crystal	symmetry	case	theory	result
B2 PtAl	Pm-3m	(110) surface, 10.9 Å film	MEAM (force field)	surface energy per unit area 1.8 J/m^2
Ga₄ScAl₃P₈	Fmm2, No. 42	-	PET-MAD-S 1.6 (machine-learned potential)	isotropic aggregate VS 3.314 km s⁻¹; Debye characteristic temperature from elastic data 398.9 K
AuAg3	-	(0001) film, about 7 Å thick, with Cu for the outermost Ag	DFT (PBE)	mean NN distance 2.734 Å; vertical distance between the top and bottom atoms 4.625 Å
Ga4PAs3	R3m	(11-20) surface, 8.0 Å film	SevenNet-l3i5 (machine-learned potential)	surface energy per unit area 0.6 J/m^2